compound & case & theory & remark & mean Bader charge of H2O bound to 1 cation (at the surface) [e] \\
\hline
a free-standing (100) film of 6 cation layers cut from rutile (P42/mnm) TiO2 & 2×2 cell, with 5 H2O taken up on each face per 54 Å² cell & r²SCAN+rVV10 & not checked against measurements & 0.02 \\